| formula | symmetry | case | theory | remark | result |
|---|---|---|---|---|---|
| Co2Cu3Al2 | R3m | (11-20) surface, 6.5 Å film | r2SCAN+rVV10 | - | magnetization M 0.53 μB per atom |
| Mg2Cd3S4Se | Imm2 | (100) surface, 8.2 Å film | HSE03 | - | EA 3.74 eV |
| CuPdMgO4 | Imma | neutral Vac_Cu, 28-atom cell, chemical potentials of the pure elements | r2SCAN | doubtful | defect formation enthalpy ΔH_f 2.70 eV |
| WNb2(001) surface | I4/mmm | t_film = 9.7 Å | PBEsol | - | E_surf 2.84 J/m^2 |